First-principles data

Within r²SCAN, I replacing Te (I_{Te}) (site 1 of 2) in Y6ZnTe3S2 (C2/m) (1 of 9 replaced) is found to have an energy of substitution of 1.0 eV.
Within PBEsol, Ti6IrCo (I4/mmm) (remark: without LO-TO splitting) is found to have a maximum zone-center phonon frequency (no LO-TO splitting) of 280 cm⁻¹.
a Ta2CoAl3(10-10) slab (P63/mmc) (13.2-Å-thick slab) was studied in PET-OMat-S (machine-learned potential), where its surface formation energy equals 1.9 J/m2.
A (110) thin film of ZrTiCu (approximately 9 Å thick, with Li on the outermost Cu sites) was studied in r²SCAN (remark: doubtful), where its E_vac − EF equals 3.2 eV.